Calculated properties

Task: estimate the transition-state theory on RPBE//r2SCAN+rVV10 result for the etch step (*O)3Si(OH) + H2O(g) → (*O)2Si(OH)2 + *OH (H2O breaking the Si-O back bond) on α-cristobalite SiO2(101) with 4.9 × 10¹⁴ NH2 cm⁻² (cell area 1.63 nm²) (remark: r2SCAN+rVV10 missed its lab check on barriers; a higher saddle may lie on the way; the surface is metastable, as it has a lower form).
Answer: log10 of the elementary-step rate per free surface site in s⁻¹ from the gas at p = 1 Torr and T = 25 °C -25.6, log10 of the elementary-step rate per free surface site in s⁻¹ from the gas at p = 1 Torr and T = 250 °C -13.8, log10 of the elementary-step rate per free surface site in s⁻¹ from the gas at p = 1 Torr and T = 600 °C -7.4, decadic logarithm of the barrier-crossing rate constant in s⁻¹ from the adsorbed state at 25 °C -17.8 and decadic logarithm of the barrier-crossing rate constant in s⁻¹ from the adsorbed state at 250 °C -4.7